Computed values

Ca2Au7Ga [P-4m2] by r2SCAN => Bader volume averaged over Ca sites 13.8 Å³, Bader volume averaged over Au sites 23.8 Å³, Bader volume averaged over Ga sites 15.3 Å³
Ba20Ru11IrO48 [Pm] by r2SCAN => barium 5p occupation number per atom 5.9, occupied Ba 5p band centre relative to the VBM -12.28 eV, ruthenium 4d occupation number per atom 5.7, occupied Ru 4d band centre relative to the VBM -4.71 eV, iridium 5d occupation number per atom 6.7, occupied Ir 5d band centre relative to the VBM -3.98 eV